At the rVV10 level, Al substituting for Sn (next to 5 Se and 1 Te) in Sn2Se3Te (Pm) (1 in 8) (remark: doubtful: it relaxed to a cell whose proportions differ from the given one's by over 8%) shows a DOS within ~0.4 eV of E_F of 0.508 states/eV per atom. According to MACE-MPA-0 (machine-learned potential), HfNb2TiO8 (Cmm2) has a heat of formation of -2.99 eV per atom.